Calculated properties

crystal	space group	case	method	surface energy γ [J/m2]
K2CuNbSe4	Fddd, no. 70	(011) surface plane	r2SCAN+rVV10	0.23
La3Mg3Ni2Rh	P-62m, no. 189	(0001) surface plane, spin-paired calculation	r2SCAN	1.03
TeSe2	C2, no. 5	(110) surface plane	r2SCAN+rVV10	0.26
SnGe6	R-3	(3-1-24) surface	r2SCAN+rVV10	1.20
Pb3Ru3O11	Pn-3, no. 201	(111) surface plane	r2SCAN	0.71
HfReO4(AsO4)	P21/m, no. 11	(001) surface plane	r2SCAN+rVV10	0.14
Cu2HgSnTe2S2	C2	(111) surface	r2SCAN+rVV10	0.47
Ba2AlNbO6	R-3m	(01-12) surface	r2SCAN	1.01